DFT results

SiO<sub>2</sub>(101) (α-cristobalite, 4.9 single silanols/nm²), band of the antisymmetric Mo-N stretch of N bonded to two C and Mo (mixed with the symmetric N-C stretch of CH3 bonded to N; rock of CH3 bonded to N; one mode per cell) at the reacting site after the step O-Mo(NMe2)3* → O-MoH(NMe2)2* + MeN=CH2 (earlier: Mo(NMe2)4 binds at O-H and loses NMe2 as HNMe2), cell covering 1.6 square nanometres | GGA-PBEsol (remark: such values missed their lab check in r2SCAN+rVV10; the product may have lower forms) | band position (harmonic approximation): 587 cm⁻¹